DFT results

PdFe₄Hf (#216) by WC → DOS near E_F (about ±0.2 eV) 0.916 states/eV per atom, spin polarization P close to the Fermi level -20.35 %, maximum spin magnetic moment on a single atom 2.035 Bohr magnetons
Ag₃Pt₅ (#65) by MVS → DOS near E_F (about ±0.2 eV) 0.691 states/eV per atom
Zn₂MgMo (#123) by mBEEF → DOS near E_F (about ±0.2 eV) 0.475 states/eV per atom, mean magnitude of the group velocity on the Fermi surface 5.467 10⁵ m/s
Ga₂CuCo (#119) by SCAN → DOS near E_F (about ±0.2 eV) 0.340 states/eV per atom, mean magnitude of the group velocity on the Fermi surface 5.159 10⁵ m/s
Al₄RhCaSi₂ (#123), constrained to the SrRhAl₄Si₂ lattice by DFT-PBEsol → DOS near E_F (about ±0.2 eV) 0.225 states/eV per atom
CuRu₄Nb₃ (#139) by DFT-PBEsol → DOS near E_F (about ±0.2 eV) 0.349 states/eV per atom
GaZnCa₂ (#225) by DFT (r2SCAN) → DOS near E_F (about ±0.2 eV) 0.510 states/eV per atom, mean magnitude of the group velocity on the Fermi surface 7.280 10⁵ m/s, isotropically averaged Drude plasma energy 5.448 eV, ⟨ρλ⟩ (orientational average) 13.80 10⁻¹⁶ Ω m²
Al₃Mo₄ (#191), constrained to the Nb₄Al₃ lattice by DFT (LDA) (remark: doubtful: the average over energy may be far from the value at the Fermi level itself, and can even change the other way) → DOS near E_F (about ±0.2 eV) 0.681 states/eV per atom
InPd₂Cu (#225), constrained to the HfPd₂In lattice by DFT (r2SCAN) → DOS near E_F (about ±0.2 eV) 0.424 states/eV per atom, mean magnitude of the group velocity on the Fermi surface 8.083 10⁵ m/s
CaIrAl4Si2 (P4/mmm) by DFT-PBEsol → DOS near E_F (about ±0.2 eV) 0.203 states/eV per atom, VRH shear modulus G 52.67 GPa, VRH Young's modulus 134.3 GPa, c11 161.0 GPa, c12 65.43 GPa, c13 67.28 GPa
In₅N₂P₂As (#160), ε_biax = +2.4% in the (0001) plane, all other strains zero by TASK → DOS near E_F (about ±0.2 eV) 0.059 states/eV per atom
RhIrBaC₂ (#119), constrained to the BaIrRhB₂ lattice by DFT-PBEsol → DOS near E_F (about ±0.2 eV) 0.334 states/eV per atom, isotropically averaged Drude plasma energy 2.427 eV, in-plane Drude plasma frequency 2.262 eV, intraband plasma energy for polarisation parallel to the c axis 2.728 eV, ⟨ρλ⟩ (orientational average) 28.24 10⁻¹⁶ Ω m², product of resistivity and electron mean free path in the ab plane 29.52 10⁻¹⁶ Ω m²
CuAg (#123) by N12 → DOS near E_F (about ±0.2 eV) 0.286 states/eV per atom, mean magnitude of the group velocity on the Fermi surface 10.35 10⁵ m/s, VRH shear modulus G 37.42 GPa, VRH Young's modulus 101.3 GPa, c11 173.4 GPa, c12 73.60 GPa
SrAu5 (P6/mmm) by DFT (LDA) (remark: doubtful) → DOS near E_F (about ±0.2 eV) 0.379 states/eV per atom
ScZrV2Sb2 (I4mm) by HSE12s → DOS near E_F (about ±0.2 eV) 0.424 states/eV per atom
Ag5Sn (P-62m), +2% biaxial strain in the (0001) plane by vdW-DF-cx → DOS near E_F (about ±0.2 eV) 0.330 states/eV per atom